DFT results

gas-phase dissociation InMe2(OiPr)⁺ → InMe2 + OiPr⁺ (rearranged) / ωB97M-V//ωB97X-D3(BJ) (remark: not checked against measurements) / ΔE_diss(0 K): 0.91 eV